slab model of the orthorhombic Pca21 HfO2 (001) surface (free-standing, 4 cation layers), polar axis c, with 2 × (O replaced by 2 F) on each face per 26 Å² cell, faces named by its polarization as cut / r2SCAN+rVV10 (remark: not checked against measurements; the film left that phase as it relaxed, and what it became depends on the search) / mean Bader charge of the cations in cation layer 1 from the face the polarization points toward 2.75 e / mean Bader charge of the cations in cation layer 2 from the face the polarization points toward 2.65 e / mean Bader charge of the cations in cation layer 3 from the face the polarization points toward 2.65 e / mean Bader charge of the cations in cation layer 4 from the face the polarization points toward 2.75 e
M-phase (P21/c) Hf0.5Zr0.5O2 (111) film with 2 layers of metal ions and vacuum on both sides, Hf and Zr in alternate planes, bare / r2SCAN+rVV10 (remark: not checked against measurements) / mean cation Bader charge QB in cation layer 1 from the surface, averaged over the upper and lower faces 2.62 e
slab model of the orthorhombic Pca21 ZrO2 (111) surface (free-standing, 5 cation layers), polar axis c, with 4 × (O replaced by NH) on each face per 46 Å² cell / r2SCAN+rVV10 (remark: not checked against measurements) / mean Bader charge of the cations in cation layer 1 from the face the polarization points toward 2.55 e / mean Bader charge of the cations in cation layer 2 from the face the polarization points toward 2.68 e / mean Bader charge of the cations in cation layer 3 from the face the polarization points toward 2.68 e / mean Bader charge of the cations in cation layer 4 from the face the polarization points toward 2.64 e / mean Bader charge of the cations in cation layer 5 from the face the polarization points toward 2.57 e